Calculated properties

Within r2SCAN+rVV10, the reaction SiCl4(g) → SiCl3* + Cl* (dissociative adsorption) at two neighbouring rebonded atoms at a step's foot (bare Si and bare Si) on otherwise H-terminated Si(001)-(2×1) with rebonded SB steps (lateral cell area of 4.73 nm²) (remark: not checked against measurements) is found to have a binding energy before reaction (negative if bound) of -0.39 eV and a reaction energy ΔE, separated reactants → product of -2.70 eV. Within r2SCAN+rVV10, one He atom in glassy Y2O3 (most favorable site in one cell, center to nearest glass atom 2.25 Å before insertion, shortest contact after insertion 2.32 Å for He–Y, no thermal motion) (remark: a learned potential made the glass) is found to have a highest harmonic eigenfrequency of the guest with the glass immobilised of 500 cm-1, a harmonic vibrational frequency of the guest's 2nd highest mode with the glass atoms frozen of 280 cm-1 and a 3rd highest harmonic frequency of the guest (host atoms fixed) of 200 cm-1. The S_C-Va_C associate in C (space group Fd-3m) (charge-state-specific ground-state geometry) was studied in r2SCAN, where its V_rel (q = -2, EF = VBM) equals 4.7 Å³, its relaxation volume ΔV_rel of the -2 charge state, Fermi energy at the conduction band edge equals 3.1 Å³, its biaxial strain coefficient of the formation energy ((001) plane, tensile strain positive) in charge state -2, Fermi energy at the valence-band maximum equals -236 meV/%, its dE_f/dε for uniaxial stress ∥ [110] (ε > 0 in tension, q = -2, EF = E_VBM, min. over orientations) equals -205 meV/% and its formation energy change per unit tensile strain under [110] uniaxial stress, highest value over orientations, q = -2, EF at the valence band maximum equals -28 meV/%. One impact of a neutral 25 eV Xe atom on bare monoclinic HfO2(-111) (incident along the normal, aimed at a point 0.1 Å from the highest Hf atom, on a line that passes 1.69 Å from O at the top and 0.10 Å from Hf 0.9 Å below the top, slab at 0 K) was studied in r2SCAN molecular dynamics (remark: not checked against measurements; one trajectory, not a mean), where its final count N_broken of broken slab bonds equals 0.00. The Be_Si-P_Si associate in 4H-SiC (4H polytype, charge 0, spin 1/2, on the hexagonal site of Si and the quasi-cubic site of Si, about C1 symmetry, nucleus: C with 4 Si at 1.89 to 1.90 Å, 2.96 Å from the atom with the most spin) was studied in r2SCAN on HSE06 geometries, where its integrated spin magnetization in the atom's Voronoi volume equals 0.063 electrons. The ligand transfer Cl* + Ga(CH3)3 → CH3* + GaCl(CH3)2, which hands CH3 to a top Cu atom (originally bonded to 3 Cl) on CuCl(110) (A = 1.60 nm² per surface cell) was studied in ωB97M-V//r2SCAN+rVV10 (remark: not checked against measurements; the whole slab distorted, so it may not be the real surface), where its initial-state adsorption energy E_ads (negative values indicate binding) equals -0.61 eV and its energy of the separated products relative to the separated reactants, in the most stable surface configuration found equals 0.21 eV. Within ωB97M-V/C-PCM//B3LYP-D4, the F⁻-containing aqueous H2O2 oxidation of the Si-C bond of Si(OSiH3)2(OH)-CH3 (cluster model of a low-k dielectric organosilicate) (stepwise oxidation by 1 molar preassociated etchant with 3 added explicit waters) (remark: this method missed its lab check; in ωB97M-V/SMD it lies below a neighboring minimum, so is no barrier from that side) is found to have a free energy of TS1 (Si–O formation with H transfer) relative to the isolated reactants at 25 °C of 68.3 kJ/mol. The Va_Al-Va_N associate in wurtzite AlN (net spin moment: 1 μB for charge -1, 0 μB for charge -2) was studied in HSE06 (remark: such energies were too low in their lab check), where its classical (Franck-Condon) emission energy for radiative electron capture at charge -1 equals 1.84 eV, its vertical photoionisation energy for electron release from charge state -2 equals 3.91 eV, its vertical luminescence energy for valence-band hole capture, initial defect charge -2 equals 1.68 eV and its vertical photoionisation energy for hole release from charge state -1 equals 3.75 eV.